{"formula": "CH3OH* → CH2OH* + H* on Ir(111) precovered with 9.7 O/nm²", "case": "periodic surface cell of 1.03 square nanometres", "xc": "optB88-vdW//rev-vdW-DF2", "remark": "the same calculation in rev-vdW-DF2 missed its lab check on clean surfaces' barriers; the layer rearranges into a higher form than its reference, and a lower one may exist; the barrier may be too high, as the path starts above the reactants' lowest state; the search may have missed a lower arrangement of the layer", "forward barrier Ea,fwd, referenced to the adsorbed reactant [eV]": 1.40, "activation energy of the reverse reaction from the separately adsorbed products [eV]": 0.66}
{"formula": "HCOOH(ads) → COOH(ads) + H(ads) on Rh(111) at a CH2CHCH2 precoverage of 3.0 nm⁻²", "case": "periodic surface cell of 1.01 square nanometres", "xc": "rev-vdW-DF2", "remark": "this method missed its lab check on clean surfaces' barriers", "forward barrier Ea,fwd, referenced to the adsorbed reactant [eV]": 0.35}
{"formula": "reaction Ru(CH2CHCHCH2)(PhEt)* → Ru(CH2CHCHCH)(PhEt)* + H* on Ru(0001) precovered with 0.6 PhEt per nm²", "case": "1.59 nm² cell, PhEt: ethylbenzene", "xc": "RPBE//rev-vdW-DF2", "remark": "a bond is so stretched that an adsorbate may be little more than its pieces", "forward barrier Ea,fwd, referenced to the adsorbed reactant [eV]": 0.53}
{"formula": "elementary step CH3CH2OH(ads) → CH3CHOH(ads) + H(ads) on Mo(110) at a toluene precoverage of 1.1 nm⁻²", "case": "periodic surface cell of 1.75 square nanometres", "xc": "r2SCAN+rVV10//rev-vdW-DF2", "remark": "the same calculation in rev-vdW-DF2 missed its lab check on clean surfaces' barriers", "forward barrier Ea,fwd, referenced to the adsorbed reactant [eV]": 0.70, "activation energy of the reverse reaction from the separately adsorbed products [eV]": 1.30}